Formula & Space group & Case & Functional & Remark & Result \\
\hline
wurtzite indium mononitride & P6$_3$mc & $\mathrm{Br_{N}}$ defect & r2SCAN with HSE06 band edges & a further charge may be stable; this method missed its lab check & max. stable charge state q 2 e; lowest value of q among the stable charge states 0.00 e \\
Al$_7$BN$_8$ & Cm & $\mathrm{Si_{i}}$ defect, alloy with ordered site occupancies & r2SCAN with HSE06 band edges & a lower state may be missing; the guest may have taken a host atom's site & max. stable charge state q 4 e \\